Calculated properties

orthorhombic VRuCoNi [Pmmm] / r²SCAN (remark: doubtful) / net spin moment 0.4 μB/atom
A15 V3Au, -1% [110] uniaxial strain / LDA / calculated bandgap 0.0 eV; vs lab value: unstrained V3Au (A15, Pm-3n): band gap 0 eV (a metal, no gap)
tetragonal W2NiPt [I4/mmm] / HSE / average DOS within approximately ±0.4 eV of the Fermi level 0.573 states/eV per atom
Mn2Au3 [I4/mmm] / BEEF-vdW / net spin moment 1.6 μB/atom
NbHf2Te3SSe2 [Cm] / rVV10 / V/N 27 Å³ per atom
tetragonal CaBi2Ta2O9 [I4/mmm] / r²SCAN / formation energy from the elements -2.6 eV per atom
TaVSi6C8 [Pm], -3% uniaxial strain along [100] / r²SCAN / maximum first-shell bond length around tantalum 2.105 Å / average transverse strain 0.563 %
orthorhombic TaNb5Mo6 [Immm], under biaxial strain of +3% in the (100) plane, other dimensions fixed / SevenNet-0 (machine-learned potential) / energy relative to the unstrained structure 42.01 meV per atom / average in-plane stress (tensile positive) 12.19 GPa